When ordered Hf0.5Ti0.5O2 in #109 (+3.6% uniaxial strain parallel to [001]) is calculated with DFT-r2SCAN, the energy relative to the unstrained structure is 17.24 meV/atom and the uniaxial normal stress (compression negative) is 13.02 GPa.
When gahnite (ZnAl2O4) (-0.75% uniaxial strain parallel to [111]) is calculated with rigid-ion Morse (force field), the energy relative to the unstrained structure is 0.529 meV/atom and the uniaxial normal stress (compression negative) is -2.409 GPa.
We ran PET-OMat-S (machine-learned potential) on Cs2LiInCl6 in #164 (-0.75% uniaxial strain parallel to [1-100]) and found that its energy relative to the unstrained structure is 0.109 meV/atom and its uniaxial normal stress (compression negative) is -0.154 GPa.
When NaH2N in #113 (-1% isotropic strain within the (001) plane) is calculated with rVV10, the energy relative to the unstrained structure is 0.349 meV/atom and the mean biaxial stress (tension positive) is -0.576 GPa.